Computed values

1. Cu2AuGeTe4 [I-42m, tetragonal]: r²SCAN enthalpy of formation -0.1 eV per atom
2. TaZnIn2 [P4/mmm]: PBEsol enthalpy of formation 0.2 eV per atom
3. ReU3O12 [Im-3m, cubic]: HSE06 (remark: doubtful: it includes the strain energy of another functional's geometry) enthalpy of formation -2.7 eV per atom
4. CaSnCd2O4 [Aem2]: HSE06 (remark: doubtful: it includes the strain energy of another functional's geometry) enthalpy of formation -1.5 eV per atom
5. Zr2VS4Te2 [Cm]: PET-OMat-S (machine-learned potential) (remark: doubtful: it includes the strain energy of another functional's geometry) enthalpy of formation -1.1 eV per atom
6. IrAsO2F6 [Cmmm]: r2SCAN+D3(BJ) enthalpy of formation -1.3 eV per atom
7. Fe3V [Pm-3n, cubic]: r²SCAN (remark: doubtful) enthalpy of formation 0.0 eV per atom
8. CaPtAl4Ge2 [R-3m]: PET-OMat-S (machine-learned potential) enthalpy of formation -0.6 eV per atom